Calculated properties

| Compound | Space group | Method | Formation energy [eV per atom] |
|---|---|---|---|
| Sr5Nb4O15 | #165 | r2SCANh | -3.22 |
| GaSiO3 | #15 | r2SCANh | -2.49 |